With r2SCAN+rVV10, we obtain for 6R-TaSe2 a DOS within ~0.4 eV of E_F of 0.547 states/eV per atom. With HSE, we obtain for phosphorus on the carbon site (P_C) in VMoC in Pca21, #29 (1 of 8 replaced) a DOS within ~0.4 eV of E_F of 0.457 states/eV per atom. Calculations on tin on the antimony site (Sn_Sb) in Nb2CSb in R-3m, #166 (1 of 13 replaced) with HSE yield a DOS within ~0.4 eV of E_F of 0.521 states/eV per atom. Calculations on a neutral Sc vacancy (next to 4 Hf and 8 Zr) in Sc2HfZr4Ti in P4/mmm (32-atom cell) with r2SCAN+D3(BJ)-ATM yield a DOS within ~0.4 eV of E_F of 1.383 states/eV per atom. Calculations on indium on the aluminum site (In_Al) (site 1 of 6) in RuCu3Al6 in P3m1, #156 (1 of 18 replaced) with GGA-PBEsol yield a DOS within ~0.4 eV of E_F of 0.219 states/eV per atom. Calculations on gold on the silver site (Au_Ag) in AgTlO2 in R-3m, #166 (Au doping level: 11.1%) with AM05 yield a DOS within ~0.4 eV of E_F of 0.318 states/eV per atom. With mBEEF, we obtain for hafnium on the zirconium site (Hf_Zr) in ZrTi2N3 in P-3m1, #164 (1 of 8 replaced) a DOS within ~0.4 eV of E_F of 0.385 states/eV per atom. With HSE, we obtain for NbMo4 in I4/m a DOS within ~0.4 eV of E_F of 0.420 states/eV per atom. With vdW-DF-C09, we obtain for a neutral Ir vacancy (8-fold site) in La3Ir3Ga2 in P21/m (32-atom cell) a DOS within ~0.4 eV of E_F of 0.694 states/eV per atom. Calculations on LaPt4Ni in P-31m, #162 with SOGGA11 yield a DOS within ~0.4 eV of E_F of 0.785 states/eV per atom. Calculations on Ta4Cr3 in P6/mmm, #191 with DFT-LDA yield a DOS within ~0.4 eV of E_F of 0.879 states/eV per atom. With HSE, we obtain for germanium on the silicon site (Ge_Si) (next to 1 Si, 5 Ti and 3 Zr) in Zr2Ti3Si4 in P21/c, #14 (1 of 16 replaced) a DOS within ~0.4 eV of E_F of 0.457 states/eV per atom. Calculations on RuPdGaAl in F-43m, #216 with GGA-PBEsol yield a DOS within ~0.4 eV of E_F of 0.355 states/eV per atom. With HSE, we obtain for scandium on the hafnium site (Sc_Hf) (10-fold site) in Hf3In4 in P4/mbm, #127 (1 of 12 replaced) a DOS within ~0.4 eV of E_F of 0.498 states/eV per atom. With r²SCAN, we obtain for Sn3Ge4Si5 in Pm, #6 a DOS within ~0.4 eV of E_F of 0.040 states/eV per atom. With GGA-PBEsol, we obtain for a neutral O vacancy (site 4 of 4) in AgSO4 in P-1 (36-atom cell) a DOS within ~0.4 eV of E_F of 0.291 states/eV per atom. Calculations on HfNbO4 in P-421m, #113 with HSE (remark: doubtful: the run may have ended in a false, metastable or unconverged electronic or spin state) yield a DOS within ~0.4 eV of E_F of 0.367 states/eV per atom. Calculations on Y4CSeS2 in P2/m with GGA-PBEsol yield a DOS within ~0.4 eV of E_F of 0.279 states/eV per atom. With r²SCAN, we obtain for TaNbW2Co12 in Fmm2, #42 a DOS within ~0.4 eV of E_F of 0.823 states/eV per atom, a spin polarization near the Fermi level of -42.59 % and a highest spin magnetic moment among all atomic sites of 1.325 Bohr magnetons. Calculations on MnAu7 in C2/m, #12 with EV93 yield a DOS within ~0.4 eV of E_F of 0.316 states/eV per atom, a spin polarization near the Fermi level of -7.33 % and a highest spin magnetic moment among all atomic sites of 4.064 Bohr magnetons. Calculations on carbon on the nitrogen site (C_N) (site 5 of 6) in Hf3Zr2TaN6 in P3m1, #156 (1 of 24 replaced) with r²SCAN yield a DOS within ~0.4 eV of E_F of 0.262 states/eV per atom. With GGA-PBEsol, we obtain for Mn substituting for Cu (5-fold site) in Sr2AgCu3P4 in C222 (1 in 9) a DOS within ~0.4 eV of E_F of 0.322 states/eV per atom. Calculations on a neutral vacant iridium site (Va_Ir) in Y2IrNi3 in R-3m, #166 (supercell of 24 atoms) with GGA-PBEsol yield a DOS within ~0.4 eV of E_F of 0.795 states/eV per atom. With mBEEF, we obtain for epsilon-Au3In a DOS within ~0.4 eV of E_F of 0.315 states/eV per atom. With r2SCAN+rVV10, we obtain for PtPd2Al in I4/mcm, #140 a DOS within ~0.4 eV of E_F of 0.543 states/eV per atom. With SOGGA, we obtain for palladium on the silver site (Pd_Ag) (next to 5 Ag and 7 Pt) in Pt7Ag5 in P2/m, #10 (1 of 10 replaced) a DOS within ~0.4 eV of E_F of 0.932 states/eV per atom. Calculations on zinc on the cobalt site (Zn_Co) (site 5 of 5) in Co5Ag3 in P3m1, #156 (Zn doping level: 20%) with rMS-RPBEl yield a DOS within ~0.4 eV of E_F of 0.726 states/eV per atom, a spin polarization near the Fermi level of -59.57 %, a total spin magnetic moment of the cell of 7.277 Bohr magnetons and a highest spin magnetic moment among all atomic sites of 1.908 Bohr magnetons. With HISS, we obtain for a neutral sulfur-on-selenium antisite defect (S_Se) (site 1 of 5) in Ta2Mo2S3Se5 in P3m1, #156 (supercell of 48 atoms) a DOS within ~0.4 eV of E_F of 0.302 states/eV per atom. Calculations on a neutral vacant lanthanum site (Va_La) (8-fold site) in La2Pt3PdSn2 in P3m1, #156 (supercell of 32 atoms) with HSE12 yield a DOS within ~0.4 eV of E_F of 0.401 states/eV per atom. With GGA-PBEsol, we obtain for ruthenium on the cobalt site (Ru_Co) in L21 Co2FeSi (1 of 16 replaced) a DOS within ~0.4 eV of E_F of 1.018 states/eV per atom, a spin polarization near the Fermi level of -63.20 % and a highest spin magnetic moment among all atomic sites of 2.753 Bohr magnetons. With AM05, we obtain for Y3Ni6Al2 in Im-3m a DOS within ~0.4 eV of E_F of 0.666 states/eV per atom. With N12, we obtain for SrCa2Cu2 in P4/mbm, #127 a DOS within ~0.4 eV of E_F of 0.716 states/eV per atom.